{"formula": "ThCr2Si2-type BaRu2As2", "xc": "GGA-PBE", "D(E) averaged from about 0.2 eV below to about 0.2 eV above E_F [states/eV per atom]": 0.362}